* BaSeSO6 in R3, rhombohedral: optB86b-vdW mean electron mass 1.65 m_e
* ordered CdSnP0.5As1.5 in C2, monoclinic: PBEsol shear modulus (Hill average) 24.80 GPa, Young's modulus (Hill average) 64.97 GPa, Poisson's ratio (Hill average) 0.310, longitudinal speed of sound in a polycrystal 4.053 km/s, transverse speed of sound in a polycrystal 2.127 km/s, elastic Debye temperature 235.5 K